Simulation summary

crystal & symmetry & system & theory & result \\
\hline
hafnium indium carbide MAX phase & - & B_C defect, 12.5% B doping & r²SCAN & a 3.320 Å; c lattice constant 14.82 Å; average distance from the dopant site to its 6 nearest neighbors 2.302 Å; relative variation of the volume per atom 0.920 % \\
niobium(III) nitride & - & slab model of the (112̄0) surface, roughly 9 angstroms thick & PBE & a 2.881 Å; unit-cell parameter b 5.127 Å; average nearest-neighbor distance ⟨dNN⟩ 2.159 Å; thickness between the outermost atoms 7.210 Å \\
Sn₄GeC₃ & P4̄3m, #215 & Ga_Sn defect, 12.5% Ga doping & PBE & a 5.327 Å; average distance from the dopant site to its 4 nearest neighbors 2.214 Å; relative variation of the volume per atom -3.008 % \\
Ba5SrO6 & C2/m & - & PBEsol & a 20.08 Å; unit-cell parameter b 3.865 Å; c lattice constant 6.706 Å \\
ordered GaP₀.₅As₀.₅ & Cm, #8 & - & r²SCAN & a 13.03 Å; unit-cell parameter b 3.929 Å; c lattice constant 11.11 Å; cell angle beta (conventional cell) 115.2 ° \\
Cu₂HgBr₄ & I4̄2m, #121 & - & r²SCAN & a 5.650 Å; c lattice constant 12.09 Å \\
HfSiC2 & R3m & Ga substituting for Si, 1 in 7 & PBEsol & a 3.307 Å; c lattice constant 16.61 Å; relative variation of the volume per atom 1.151 % \\
PtNiGeSi & Pmc2₁, #26 & - & PBE & a 3.548 Å; unit-cell parameter b 5.998 Å; c lattice constant 5.484 Å; theoretical density 10.09 g/cm3; average nearest-neighbor distance ⟨dNN⟩ 2.366 Å; shortest interatomic distance d_min 2.353 Å \\